Calculated properties

When Sc3S2 [R-3m] (+6.75% shear strain between [11-20] and [0001]) is calculated with HSE06, the electronic density of states near the Fermi level (within about 0.2 eV) is 0.605 states/eV per atom, the strain energy per atom is 16.57 meV/atom and the shear stress is 3.967 GPa. We ran WC on rhombohedral ordered Ga₀.₅Al₀.₅Sb [R3m] (+2.4% biaxial strain in the (0001) plane) and found that its mean atomic volume is 29.8 Å3/atom. When rhombohedral Sn₂RbCsO₃ [R-3m] (-2.4% biaxial strain in the (10-10) plane) is calculated with HSE06 (remark: without LO-TO splitting), the ω_max(Γ) is 709 1/cm. When rhombohedral Al₂GaInO₆ [R-3] (+0.5% uniaxial strain along [0001]) is calculated with HSE06, the calculated E_g^dir is 5.202 eV. When rhombohedral MoV₂TaO₆ [R3] is calculated with PBEsol+DMFT, the largest persistent d-electron local moment in the paramagnet is 2.767 Bohr magnetons and the maximum instantaneous local moment of a d shell is 2.897 Bohr magnetons. We ran optB88-vdW on MoCu4 [I4/mmm] and found that its electronic density of states near the Fermi level (within about 0.2 eV) is 0.415 states/eV per atom. When cubic Co₄Nb₃TaSi₄ [P-43m] is calculated with LDA, the effective mass of electrons is 0.20 m₀. When hexagonal Mn₃Ge [P6₃/mmc] (+2.4% biaxial strain in the (11-20) plane, other dimensions held) is calculated with r2SCAN (remark: without LO-TO splitting), the ω_max(Γ) is 259 1/cm. We ran optB88-vdW on trigonal IrPbNaH₆ [P3m1] and found that its m_h* (harmonic average over directions) is 1.052 m₀. We ran PBEsol on ZrRuTe [F-43m] (+0.8% uniaxial strain along [111]) and found that its mean atomic volume is 20.5 Å3/atom. When tetragonal Nb₃Ta₂Zr [P4/mmm] is calculated with PBEsol (remark: without LO-TO splitting), the ω_max(Γ) is 191 1/cm. When Ta4Nb4NiPd3 [I4mm] (at 6 GPa) is calculated with PBEsol (remark: without LO-TO splitting), the ω_max(Γ) is 262 1/cm. We ran PET-OMat-S (machine-learned potential) on tetragonal NiPtAgW [I-4m2] and found that its frequency of the lowest Γ-point optical mode (negative values denote imaginary frequencies) is 107.2 1/cm. When tetragonal Li₅PS [P4/mmm] is calculated with WC, the calculated E_g^dir is 2.000 eV. We ran r²SCAN+D4 on rhombohedral AlIn₃PAs₃ [R3m] (+3% uniaxial strain along [1-100]) and found that its strain energy per atom is 6.501 meV/atom and its applied uniaxial stress (σ > 0 for tension) is 2.686 GPa. When TiReSSe3 [P3m1] is calculated with LDA, the electronic density of states near the Fermi level (within about 0.2 eV) is 0.837 states/eV per atom, the spin polarization P close to the Fermi level is 25.66 % and the largest local spin magnetic moment μ_spin is 0.477 Bohr magnetons. We ran PBEsol on triclinic Cd₂Mg₄Te₅Se [P1] and found that its bulk modulus B_0 is 39 GPa. We ran optB88-vdW on orthorhombic ZnMg₃RbPAs₂ [Pmm2] and found that its formation energy from the elements is -0.67 eV atom⁻¹. When tetragonal ordered TiIn₀.₅Al₀.₅ [I-4m2] is calculated with HSE06 (remark: doubtful: it includes the strain energy of another functional's geometry), the formation energy from the elements is -0.26 eV atom⁻¹. We ran HISS+SOC on tetragonal ZnBeGe₂N₄ [I-4] and found that its calculated band-gap energy is 4.71 eV. We ran r2SCAN on trigonal AlGa₂NAs₂ [P3m1] (on the lattice of In2AlNAs2) (remark: without LO-TO splitting) and found that its ω_max(Γ) is 520 1/cm. We ran rSCAN on orthorhombic ordered Nb₀.₂₅Ta₀.₇₅ [Immm] (at 8 GPa) and found that its mean atomic volume is 17.4 Å3/atom. We ran optB88-vdW on zincite (ZnO) (+1% uniaxial strain along [1-100]) and found that its frequency of the lowest Γ-point optical mode (negative values denote imaginary frequencies) is 93.90 1/cm. When monoclinic PdLi₂O₃ [C2/m] is calculated with PBEsol, the total (electronic + ionic) dielectric constant is 18.4.